{"formula": "gaseous Al(allyl)2⁻", "case": "singlet, anion of: bis(allyl)aluminium", "xc": "ωB97X-D3(BJ)", "Hirshfeld partial charge on aluminum [e]": -0.09, "least positive Hirshfeld charge on one allyl ligand [e]": -0.47, "most positive Hirshfeld charge on one allyl ligand [e]": -0.44}
{"formula": "bare Pt(111)", "case": "reaction Ru(tmm)(CO)3 → Ru(tmm)(CO)2* + CO* (Ru(tmm)(CO)3 = tricarbonyl(trimethylenemethane)ruthenium) at a full inhibitor layer of ethanol (bound by EtOH → C2H5O* + ½ H2; 4.2 per nm²), less one molecule per cell,, 1.67 nm² cell, gas at 10 Pa", "xc": "transition-state theory on optB88-vdW//r2SCAN+rVV10", "remark": "not checked against measurements; from a constrained structure, not a true saddle; the product can fall back, so it assumes a further step that takes 1 s; the top may be a constrained point on the way into the layer; with estimated vibrations", "log10 of the site-normalised net rate (s⁻¹) at 150 °C, parallel reactions not considered": -11.8, "log10 of the site-normalised net rate (s⁻¹) at 250 °C, parallel reactions not considered": -12.1, "log10 of the site-normalised net rate (s⁻¹) at 350 °C, parallel reactions not considered": -12.3}
{"formula": "monoclinic P21/c HfO2 co-doped with Al (3.12%) and Nb (3.12%) on the cation sublattice", "case": "0 GPa, Hf30AlNbO64 quasirandom supercell, single configuration", "xc": "DFT-LDA", "remark": "not checked against measurements", "ε_∞ (mean)": 5.02}
{"formula": "gaseous Fe(NO)2⁺", "case": "doublet, cation of: dinitrosyliron", "xc": "PBE0-D3(BJ)//ωB97X-D3(BJ)", "remark": "the quartet is spin-contaminated, so the true gap may differ much", "electronic spin-state splitting E_quartet − E_doublet [eV]": 0.67}
{"formula": "diffusion of the Co vacancy in bulk B20 CoSi", "xc": "GGA-PBEsol", "remark": "the same calculation in r2SCAN missed its lab check; the saddle's electronic state is unsure", "activation energy for migration [eV]": 3.30}
{"formula": "pre-reactive complex for the oxidative addition reaction RhCl(CO)2 + SiH2Cl2 → RhH(SiHCl2)Cl(CO)2 in the gas phase", "case": "singlet state", "xc": "ωB97M-V//ωB97X-D3(BJ)", "remark": "not checked against measurements", "ΔH_298 with respect to the isolated reactants [kJ/mol]": -77.4}
{"formula": "reaction Co(tmeda)Cl2* + Al(N(CH3)2)2* → Co(tmeda)Cl* + Al(N(CH3)2)2Cl* on Al/Co-terminated CoAl(110)", "case": "tmeda: tetramethylethylenediamine", "xc": "optB88-vdW//rev-vdW-DF2", "remark": "the same calculation in rev-vdW-DF2 missed its lab check; close to its periodic image, so may depend on the cell's size; only an estimate, as no saddle converged", "E_act vs. separately adsorbed reactants [eV]": 0.59}
{"formula": "the CsCl-type RuAl(110) / 3.2 Cl atoms per nm² / CsCl-type RuAl(110) junction", "case": "listed from the bottom up, close-packed rows parallel", "xc": "r2SCAN + Landauer transport", "remark": "this method missed its lab check on sharp joins of pure metals; an idealized interface; it has moments that may be an artifact", "specific resistance [fΩ m²]": 0.828, "average electron reflection coefficient [%]": 52.9, "area-normalised Landauer conductance, G/A [×10¹⁵ S/m²]": 0.6394}
{"formula": "BCl3 precursor or reactant on an unpassivated β-Si3N4(0001) surface", "case": "molecular adsorbate, areal density 0.67 nm⁻²", "xc": "HSE06-D3//r2SCAN+rVV10", "remark": "not checked against measurements; the surface is metastable, as it has a lower form; at best metastable, as a reacted form is lower in r2SCAN+rVV10", "E_slab+ads − E_slab − E_ads,free [eV]": -2.06}
{"formula": "CH2C(C)CH(a) → CH2CC(a) + CH(a) on the (110) face of CsCl-prototype RuSi terminated by both Ru and Si", "xc": "optB88-vdW//rev-vdW-DF2", "remark": "the same calculation in rev-vdW-DF2 missed its lab check", "activation energy (E_a) relative to the adsorbed reactant state [eV]": 0.83}
{"formula": "low-density a-InGaZnO4 model with ρ = 4.75 g·cm⁻³", "case": "O atom (bonded to 1 In, 1 Ga and 1 Zn at 1.84 to 2.09 Å), pristine structure from quench run 7", "xc": "r²SCAN", "remark": "such values missed their lab check; a learned potential made the glass", "nuclear quadrupole coupling constant C_Q of ¹⁷O [MHz]": 4.84, "electric-field-gradient (EFG) asymmetry η": 0.56}
{"formula": "zincblende boron phosphide", "case": "Mg_i center", "xc": "r²SCAN", "Bader charge on Mg for defect charge state q = +2 [e]": 1.65, "Bader charge on Mg for defect charge state q = +1 [e]": 1.64}
{"formula": "Mo(110) (clean surface)", "case": "C atom (in CH3Al; bonded to 3 H and Al) of the adsorbed product of the step AlMe2* → AlMe* + Me* (earlier: AlMe3 monomer dissociates at its bond to Me), surface coverage 0.89 nm⁻²", "xc": "RPBE ΔSCF on r2SCAN+rVV10 geometries", "remark": "not checked against measurements; the product may have lower forms; a charge-transfer final state, so the main line may lie higher", "C 1s XPS chemical shift vs. gas-phase Al(CH3)3 (its C bonded to 3 H and Al), corrected by adding the work function of the surface without the adsorbate [eV]": -1.37}
{"formula": "amorphous Al2O3 surface bearing 7.2 OH groups per nm²", "case": "reaction O-H* + AlMe3 → O-AlMe2* + CH4 (AlMe3 = trimethylaluminium) at a full inhibitor layer of acetic acid (bound by AcOH + OH* → C2H3O2* + H2O; 5.4 per nm²), cell footprint 1.11 nm², gas pressure set to 10 Pa", "xc": "transition-state theory on ωB97M-V//r2SCAN+rVV10", "remark": "not checked against measurements; from a constrained structure, not a true saddle; one patch of a glass that a learned potential made; the reference layer relaxed to a lower form; the slab has a lower form; with estimated vibrations", "log10 of the site-normalised net rate (s⁻¹) at 150 °C, parallel reactions not considered": -1.7, "log10 of the site-normalised net rate (s⁻¹) at 250 °C, parallel reactions not considered": -0.7, "log10 of the site-normalised net rate (s⁻¹) at 350 °C, parallel reactions not considered": -0.8}
{"formula": "amorphous Ta2O5 with 4.7 OH groups per square nanometer", "case": "reaction O-H* + Ta(NMe2)5 → O-Ta(NMe2)4* + HNMe2 (first ligand exchange), A = 1.27 nm² per surface cell", "xc": "HSE06-D3(BJ)//r2SCAN+rVV10", "remark": "not checked against measurements; one patch of a glass that a learned potential made", "E_ads before reaction (negative = bound) [eV]": -1.50, "reaction energy with both reactants and products at infinite separation [eV]": -1.98, "reaction energy for the lowest-energy site found, between separated reactants and separated products [eV]": -2.16, "energy of the adsorbed products relative to the separated reactants, before desorption [eV]": -2.84, "desorption energy E_des (gaseous product) [eV]": 0.86}
{"formula": "MoF6 adsorbed on the Si-terminated (10-11) surface of hexagonal MoSi2", "xc": "rev-vdW-DF2", "remark": "this method missed its lab check on binding energies; the surface itself rearranges", "harmonic-oscillator adsorption free energy at 10 Pa, 200 °C [eV]": -0.70, "harmonic-oscillator adsorption free energy at 10 Pa, 300 °C [eV]": -0.47, "harmonic-oscillator adsorption free energy at 10 Pa, 400 °C [eV]": -0.25}
{"formula": "gaseous P(O)H2⁻", "case": "singlet, anion of: dihydridooxophosphorus", "xc": "ωB97X-D3(BJ)", "harmonic vibrational frequency of mode 1 of 6 (ascending order) [cm-1]": 898, "harmonic vibrational frequency of mode 2 of 6 (ascending order) [cm-1]": 970, "harmonic vibrational frequency of mode 3 of 6 (ascending order) [cm-1]": 1047, "harmonic vibrational frequency of mode 4 of 6 (ascending order) [cm-1]": 1120, "harmonic vibrational frequency of mode 5 of 6 (ascending order) [cm-1]": 2019, "harmonic vibrational frequency of mode 6 of 6 (ascending order) [cm-1]": 2042}
{"formula": "amorphous SiO2 with 4.1 OH per nm²", "case": "reaction O-H* + (O)2SiH(NMe2)* → (O)3SiH* + HNMe2 (later ligand exchange; following O-H* + SiH(NMe2)3 → O-SiH(NMe2)2* + HNMe2 and then O-H* + O-SiH(NMe2)2* → (O)2SiH(NMe2)* + HNMe2; the grafted Si is bonded to two O of the surface), 1.45 nm² cell", "xc": "HSE06-D3(BJ)//r2SCAN+rVV10", "remark": "not checked against measurements; one patch of a glass that a learned potential made", "ΔE_r at the best site identified, products at infinite separation [eV]": 1.09}
{"formula": "hydroxylated monoclinic ZrO2(-111) with 4.5 bridging OH nm⁻²", "case": "reaction Mo(NMe2)4 → Mo(NMe2)3* + NMe2* (with further changes of bonds; Mo(NMe2)4 = tetrakis(dimethylamido)molybdenum), cell footprint 1.33 nm², gas pressure set to 10 Pa", "xc": "transition-state theory on optB88-vdW//r2SCAN+rVV10", "remark": "r2SCAN+rVV10 missed its lab check on sticking probabilities; a lower path may exist; includes a rearrangement of the surface; its electronic state is in doubt; with estimated vibrations", "log10(k/s⁻¹) from the adsorbed state at 250 °C": 2.0}
{"formula": "In-Ga-Zn oxide (amorphous, 10:1:1 metal atomic ratio)", "case": "Zn atom (neighbours O at 2.01, 2.01, 2.02, 2.13 and 2.43 Å; nearest metal Ga at 3.01 Å; 2.42 Å from the defect) at interstitial H (charge +1; as a hydroxyl; nearest metals Zn at 2.4 Å, In at 2.6 Å, Ga at 2.6 Å, In at 2.7 Å and In at 2.8 Å)", "xc": "r2SCAN ΔSCF", "remark": "not checked against measurements; a learned potential made the glass; without the cell's charged background, about 0.2 eV higher per unit of positive charge", "Zn 2p core-level shift (CLS) from the mean Zn binding energy in the pristine film [eV]": 0.44}
{"formula": "H2 adsorbed on Ir(111) with a precoverage of 5.8 CO nm⁻²", "case": "in-plane cell area 1.03 nm²", "xc": "optB88-vdW//rev-vdW-DF2", "remark": "the same calculation in rev-vdW-DF2 missed its lab check on clean surfaces", "chemisorption or physisorption energy (negative if bound) [eV]": -0.11, "change in E_ads with respect to the pristine surface (positive = less strongly bound) [eV]": -0.05}
{"formula": "In-Ga-Zn oxide (amorphous, 3:1:2 metal atomic ratio)", "case": "O atom (bonded to 4 In; 2.66 Å from the defect) at interstitial H (charge -1; as a hydroxyl; nearest metals In at 2.3 Å, In at 2.4 Å, In at 2.4 Å, In at 2.8 Å and In at 2.9 Å)", "xc": "r²SCAN", "remark": "not checked against measurements; a learned potential made the glass; it may ionize in a larger cell; metals trap two of the electrons, and in HSE06 such forms are almost never as stable as charge +1; without the cell's charged background, about 0.2 eV higher per unit of positive charge; with the core hole its sign may differ", "O 1s BE shift (initial state only) vs. mean O BE of the defect-free film [eV]": -0.17, "O 1s binding energy shift in the initial-state approximation, relative to the same atom without the defect [eV]": -0.03}
{"formula": "Cr–Os pair (neutral atoms, isolated)", "case": "lowest-energy electronic solution found, vs. two non-interacting atoms", "xc": "scalar-relativistic r2SCAN", "remark": "not checked against measurements", "interaction energy ΔE_int at 0.3 Å [eV]": 10084.1, "interaction energy ΔE_int at 0.35 Å [eV]": 6712.2, "interaction energy ΔE_int at 0.4 Å [eV]": 4561.3, "interaction energy ΔE_int at 0.45 Å [eV]": 3183.6, "interaction energy ΔE_int at 0.5 Å [eV]": 2284.4, "interaction energy ΔE_int at 0.6 Å [eV]": 1242.6}
{"formula": "an antiparallel bilayer of boron phosphide on MoS2 in AbA Ac stacking", "case": "sites lettered from the bottom, anions in capitals, strained to a common lattice", "xc": "optB86b-vdW", "remark": "not checked against measurements; sensitive to the choice of valence shells", "energy relative to AbA Ba stacking [meV per unit cell]": 25.08, "spacing of the atomic planes bounding the van der Waals gap [Å]": 3.646}
{"formula": "wurtzite GaN", "sg": "P63mc", "case": "Fe on Ga's site next to a vacancy of N, charge +3, spin 5/2, about C3v symmetry, nucleus: Ga with 4 N at 1.93 to 1.97 Å, 3.29 Å from the atom with the most spin, mean of 6 alike", "xc": "DD-PBE0 on HSE06 geometries", "Voronoi atomic spin population ρ [electrons]": 0.012}
{"formula": "monoclinic HZO", "sg": "Pc, monoclinic", "case": "Fe_Hf center, polar orthorhombic phase, Hf and Zr in alternate (001) planes, charge -1, spin 5/2, about C1 symmetry, nucleus: Fe with 6 O at 1.97 to 2.23 Å, part of the defect and with the most spin", "xc": "r2SCAN on HSE06 geometries", "remark": "transition-metal guests' couplings missed their lab check; the orbital term is left out, and may be large", "isotropic ⁵⁷Fe hyperfine coupling constant A_iso [MHz]": -16.5, "⁵⁷Fe dipolar hyperfine parameter A_dip (A∥ = A_iso + 2A_dip) [MHz]": -0.10}
{"formula": "C", "sg": "Fd-3m", "case": "Ge on C's site next to a vacancy of C, net spin 1 μB at charge -1 and 0 μB at charge -2", "xc": "HISS", "remark": "such values missed their lab check", "ΔE_rel at q = -1, initial geometry q = -2 [eV]": 0.06, "dimensionless Huang–Rhys coupling constant S for the defect relaxing in charge state -1 from its charge -2 geometry": 1.1, "accepting-mode phonon energy ħΩ for charge state -1, along the -1/-2 configuration coordinate [meV]": 56, "ΔE_rel at q = -2, initial geometry q = -1 [eV]": 0.09, "dimensionless Huang–Rhys coupling constant S for the defect relaxing in charge state -2 from its charge -1 geometry": 1.3, "accepting-mode phonon energy ħΩ for charge state -2, along the -1/-2 configuration coordinate [meV]": 71}
{"formula": "bare anatase TiO2(101)", "case": "reaction Ti(hfac)3* + Hhfac(g) → Ti(hfac)4* + H* (on O) at a top Ti atom (originally bonded to 5 O), 1.55 nm² cell", "xc": "RPBE//r2SCAN+rVV10", "remark": "not checked against measurements; a state may be metastable; crowded by its periodic images", "reaction energy of ligand uptake [eV]": 1.97}
{"formula": "bare Ru(0001) slab", "case": "acetone adsorbed, A = 1.01 nm² per cell", "xc": "transition-state theory on optB88-vdW//r2SCAN+rVV10", "remark": "not checked against measurements", "Arrhenius E_des for intact molecular desorption at 250 °C [eV]": 1.01, "base-10 logarithm of the rate constant for desorption of the intact molecule in s⁻¹ at 150 °C": 6.6, "base-10 logarithm of the rate constant for desorption of the intact molecule in s⁻¹ at 250 °C": 8.9, "base-10 logarithm of the rate constant for desorption of the intact molecule in s⁻¹ at 350 °C": 10.4, "base-10 logarithm of the rate constant for desorption of the intact molecule in s⁻¹ at 450 °C": 11.5}
{"formula": "w-AlN:Lu with Lu at 33.3% of cation sites", "case": "0 GPa, Al32Lu16N48 quasirandom supercell, single configuration", "xc": "r2SCAN+rVV10", "open-circuit longitudinal sound velocity along the c axis [km s⁻¹]": 6.63}
{"formula": "cubic magnesium oxide", "sg": "Fm-3m, cubic", "case": "nearest-neighbor N_O–H_i pair, lowest formation energy configuration for each q", "xc": "HSE", "remark": "the pair may not be bound; not checked against measurements", "Fermi level above E_V at which the stable charge state changes between 0 and -2, for a hydrostatic volume change of -1.5% [eV]": 6.375, "Fermi level above E_V at which the stable charge state changes between 0 and -2, for a hydrostatic volume change of +1.5% [eV]": 6.183, "E_v-referenced 0/-2 charge-state transition energy at -2% biaxial strain in the (001) plane, most favourable orientation [eV]": 6.350, "E_v-referenced 0/-2 charge-state transition energy at +2% biaxial strain in the (001) plane, most favourable orientation [eV]": 6.023, "ε(0/-2) − E_VBM for the lowest-energy orientation under [110] uniaxial stress at -1% strain [eV]": 6.289, "ε(0/-2) − E_VBM for the lowest-energy orientation under [110] uniaxial stress at +1% strain [eV]": 6.189}
{"formula": "bare W(110) slab", "case": "reaction HfCp2Me2 → Hf(C5H5)2Me* + Me* (HfCp2Me2 = bis(cyclopentadienyl)dimethylhafnium) at a full inhibitor layer of 3-hexyne (bound by hexyne → C6H9* + ½ H2; 3.4 per nm²), A = 1.48 nm² per cell", "xc": "r2SCAN+rVV10", "remark": "not checked against measurements", "apparent barrier (transition state vs. separated reactants) [eV]": 2.57, "E_a from the adsorbed state [eV]": 3.20, "shift of the transition-state energy by the inhibitor, inhibited less uninhibited surface, each at its best site [eV]": 4.97}